Ge4SeS3 [P-1], I on S's site, an ordered alloy, on the 2i site with 3 Ge neighbours at a mean 2.43 Å; DD-RSH-CAM; minimum I–Ge interatomic distance in charge state +1 2.81 Å; I dopant offset from the lattice site at q = +1 0.13 Å; minimum I–Ge interatomic distance in charge state 0 2.84 Å; I dopant offset from the lattice site at q = 0 0.14 Å